formula & symmetry & system & theory & result & experiment \\
\hline
HfS & P$\bar{6}$m2, No. 187 & fixed TiS cell & r²SCAN & near-Fermi-level density of states (DOS, window half-width ≈ 0.2 eV) 0.066 states/eV per atom & - \\
NbWMo$_{2}$ & Cmmm, No. 65 & - & r²SCAN & near-Fermi-level density of states (DOS, window half-width ≈ 0.2 eV) 0.422 states/eV per atom; Fermi-surface average of v$_{F}$ 7.437 10⁵ m/s; Drude plasma energy ħω_p averaged over directions 7.235 eV; orientationally averaged ρλ figure of merit 8.702 10⁻¹⁶ Ω m² & - \\
CuAl$_{3}$ & I4/mmm, No. 139 & fixed TiAl$_{3}$ cell & LDA & near-Fermi-level density of states (DOS, window half-width ≈ 0.2 eV) 0.385 states/eV per atom; Fermi-surface average of v$_{F}$ 11.45 10⁵ m/s & - \\
rocksalt YAs & Fm$\bar{3}$m, No. 225 & biaxial ε$_{∥}$ = -3%, (001) plane & GGA-PBE & near-Fermi-level density of states (DOS, window half-width ≈ 0.2 eV) 0.114 states/eV per atom; E$_{strain}$ 30.68 meV per atom; mean in-plane stress σ$_{∥}$ (positive = tensile) -7.136 GPa & - \\
Na$_{2}$AuSn & F$\bar{4}$3m, No. 216 & - & r²SCAN & near-Fermi-level density of states (DOS, window half-width ≈ 0.2 eV) 0.348 states/eV per atom; Fermi-surface average of v$_{F}$ 7.690 10⁵ m/s & - \\
rocksalt LaTe & Fm$\bar{3}$m, No. 225 & biaxial ε$_{∥}$ = -3%, (111) plane & GGA-PBEsol & near-Fermi-level density of states (DOS, window half-width ≈ 0.2 eV) 0.636 states/eV per atom; Fermi-surface average of v$_{F}$ 6.678 10⁵ m/s; Drude plasma energy ħω_p averaged over directions 4.984 eV; free-carrier plasma energy in the ab plane 4.969 eV; ω$_{p}$ ∥ c 5.014 eV; orientationally averaged ρλ figure of merit 14.33 10⁻¹⁶ Ω m² & - \\
9R Li & R$\bar{3}$m, No. 166 & - & AM05 & near-Fermi-level density of states (DOS, window half-width ≈ 0.2 eV) 0.502 states/eV per atom; Fermi-surface average of v$_{F}$ 7.718 10⁵ m/s & - \\
HfZr$_{2}$TiN$_{4}$ & P4/mmm, No. 123 & - & GGA-PBE & near-Fermi-level density of states (DOS, window half-width ≈ 0.2 eV) 0.396 states/eV per atom & - \\
W$_{3}$Mo$_{2}$ & I4/mmm, No. 139 & - & r²SCAN & near-Fermi-level density of states (DOS, window half-width ≈ 0.2 eV) 0.454 states/eV per atom; Drude plasma energy ħω_p averaged over directions 7.614 eV; free-carrier plasma energy in the ab plane 7.680 eV; ω$_{p}$ ∥ c 7.480 eV; orientationally averaged ρλ figure of merit 7.928 10⁻¹⁶ Ω m²; (ρλ)_ab 7.846 10⁻¹⁶ Ω m² & - \\
W$_{2}$BSi & P$\bar{6}$m2, No. 187 & fixed W$_{2}$CSi cell & r²SCAN & near-Fermi-level density of states (DOS, window half-width ≈ 0.2 eV) 0.656 states/eV per atom; Fermi-surface average of v$_{F}$ 3.674 10⁵ m/s; Drude plasma energy ħω_p averaged over directions 4.944 eV; free-carrier plasma energy in the ab plane 4.212 eV; ω$_{p}$ ∥ c 6.151 eV; orientationally averaged ρλ figure of merit 8.772 10⁻¹⁶ Ω m² & - \\
HfWCN & P3m1 & - & r²SCAN & near-Fermi-level density of states (DOS, window half-width ≈ 0.2 eV) 0.372 states/eV per atom; Fermi-surface average of v$_{F}$ 3.618 10⁵ m/s; Drude plasma energy ħω_p averaged over directions 3.650 eV; free-carrier plasma energy in the ab plane 4.383 eV; ω$_{p}$ ∥ c 1.242 eV; orientationally averaged ρλ figure of merit 15.53 10⁻¹⁶ Ω m² & - \\
γ-CuTi-type ZrAg & - & under uniaxial strain of +3.6% in the [110] direction, other dimensions fixed & LDA & near-Fermi-level density of states (DOS, window half-width ≈ 0.2 eV) 0.568 states/eV per atom; Fermi-surface average of v$_{F}$ 4.747 10⁵ m/s; E$_{strain}$ 16.08 meV per atom; uniaxial stress (tension positive) 7.247 GPa & - \\
L12 LaPd$_{3}$ & Pm$\bar{3}$m, No. 221 & - & WC & near-Fermi-level density of states (DOS, window half-width ≈ 0.2 eV) 0.245 states/eV per atom; Fermi-surface average of v$_{F}$ 7.277 10⁵ m/s & - \\
Mo$_{3}$Ru$_{2}$Al & P4/mmm, No. 123 & fixed Ta$_{3}$Ru$_{2}$Al cell & GGA-PBE & near-Fermi-level density of states (DOS, window half-width ≈ 0.2 eV) 1.091 states/eV per atom & - \\
fluorite-type PtIn$_{2}$ & - & - & MS2 & near-Fermi-level density of states (DOS, window half-width ≈ 0.2 eV) 0.372 states/eV per atom; Fermi-surface average of v$_{F}$ 11.59 10⁵ m/s & - \\
B2 ScRu & Pm-3m & - & AM05 & near-Fermi-level density of states (DOS, window half-width ≈ 0.2 eV) 0.910 states/eV per atom; Fermi-surface average of v$_{F}$ 5.257 10⁵ m/s; polycrystalline shear modulus in the Voigt-Reuss-Hill approximation 57.29 GPa; polycrystalline Young's modulus (Hill) 153.0 GPa; elastic stiffness c11 253.3 GPa; elastic stiffness c12 106.1 GPa & Young's modulus 155 GPa (B2) \\